Simulation summary

crystal	case	functional	remark	result
adsorbate-free monoclinic HfO2(001) surface	ordered monolayer of the phosphonic acid C12H27O3P (R-PO(OH)2 → RPO3H* + H*, R = dodecyl, H* on a surface anion), 3.79 molecules per nm², 1 per cell	rev-vdW-DF2	this kind of calculation missed its lab check; such changes were mostly too negative; includes a rearrangement of the surface	surface-dipole contribution to the work function change on coating (vacuum-level step, no band bending) -1.57 eV
one hydrogen atom at an oxygen vacancy site in amorphous InGaZnO4 with a low density of 4.75 g/cm³	mean over sites	DD-PBE0	a learned potential made the glass; not checked against measurements	insertion energy per H into the vacancy from H2 gas, empty charge state 0, filled charge state +1, EF = CBM (negative means favourable) 0.49 eV; insertion energy per H into the vacancy from H2 gas, empty charge state +2, filled charge state +1, EF = CBM (negative means favourable) -1.70 eV
decomposition of surface-bound CCHCH2CH(O)CHC to surface-bound CCHCH(O)CH2CC and hydrogen adatom on W(110)	-	rev-vdW-DF2	-	C-H bond length in the transition state (breaking bond) 1.53 Å; imaginary frequency of the transition state (magnitude, rigid slab) 1004 1/cm; net adsorbate charge at the transition state from Bader analysis -2.79 e; zero-point vibrational energy correction to the forward reaction barrier -0.14 eV
adsorbed cyclo[C(CH(CH3)2)CH2CH2CH(CH3)CHCH] on the Ru(0001) surface	-	optB88-vdW//rev-vdW-DF2	the same calculation in rev-vdW-DF2 missed its lab check	ΔEf [CH4(g)/H2(g) reference] 5.78 eV